Simulation summary

| Crystal | Symmetry | Functional | Remark | Result |
|---|---|---|---|---|
| TaGa3 | I4/mmm | r²SCAN | - | colour CIELAB (L*) 77; colour CIELAB (a*) 2; colour CIELAB (b*) -5; colour CIELAB (C*) 6 |
| orthorhombic F8Mg2NaV | Cmmm, No. 65 | r²SCAN+U | - | nearest neighbours (V–F) 1.91 Å; nearest neighbours (Mg–F) 1.96 Å; nearest neighbours (Na–F) 2.14 Å |
| KNaLaNbO5 | P4/nmm | r²SCAN | - | bulk modulus 79 GPa |
| Fe3PtP4 | Pm | r²SCAN | - | plasma frequency 2.70 eV; rms Fermi velocity 4.63 ×10⁵ m/s; resistivity times mean free path 32.1 ×10⁻¹⁶ Ω m²; lowest plasma frequency 2.07 eV; highest plasma frequency 3.16 eV; resistivity times mean free path along best axis 21.8 ×10⁻¹⁶ Ω m² |
| orthorhombic Pd3ScSn | Cmcm, No. 63 | r²SCAN | - | unscreened plasma energy of free electrons 4.72 eV; least unscreened plasma energy over polarisations 3.21 eV; lowest plasmon 12.00 eV; sunlight absorbed by an opaque piece 45 %; daylight through a 10 nm film 32 %; width of hyperbolic range 0.00 eV |
| Cs2KTbF6 | I4/m | r²SCAN | - | energy of formation -3.60 eV/atom |
| monoclinic C4H6B12Cs2I12N2 | C2/m, No. 12 | r²SCAN+rVV10 | - | mean Bader basin volume (Cs) 40.5 Å³; mean Bader basin volume (B) 7.2 Å³; mean Bader basin volume (C) 10.9 Å³; mean Bader basin volume (N) 23.0 Å³; mean Bader basin volume (H) 7.2 Å³; mean Bader basin volume (I) 47.4 Å³ |
| hexagonal Se4V3 | P6_3/m, No. 176 | HSE06 | - | calculated least direct gap 1.14 eV |
| hexagonal B2Ru3Th | P6/mmm, No. 191 | r²SCAN | - | plasma frequency 4.32 eV; rms Fermi velocity 3.80 ×10⁵ m/s; resistivity times mean free path 11.8 ×10⁻¹⁶ Ω m²; lowest plasma frequency 3.67 eV; highest plasma frequency 5.39 eV; resistivity times mean free path along best axis 8.19 ×10⁻¹⁶ Ω m² |
| Ge2As2Te5 | P-3m1 | r²SCAN+rVV10 | - | gap slope with pressure -92.6 meV/GPa; calculated gap slope with log volume 3.39 eV; hydrostatic bulk modulus 36.6 GPa |
| Er-211 (Er211) | - | HSE06 | 4f levels left out | calculated least direct gap 3.76 eV |
| Ca2ZnRhO6 | C2/m | r²SCAN | - | volume 11.5 Å³/atom |